DFT results

* ZrPtPdZn in F-43m, no. 216: HSE06 volume 16.4 Å3/atom
* TaRhPt in P6_3/mmc, no. 194: PBEsol+DMFT max. long-lived d moment (PM state) 0.101 Bohr magnetons, largest instantaneous d-shell magnetic moment 1.248 Bohr magnetons, quasi-particle mass in units of the bare band mass 1.105